compound  case  theory  remark  electronic energy of the post-reaction complex with respect to the separated reactants [kJ mol⁻¹]
reaction of Si(GeH3)(OH)2–GeH3 (model compound for SiGe) with HF and the H3O⁺ ion that cleaves the Si–Ge linkage in water  with 3 extra water molecules treated explicitly, 1 mol L⁻¹ preassembled etchant, via an associative pathway  ωB97M-V/SMD//B3LYP-D4  this method missed its lab check  -159.9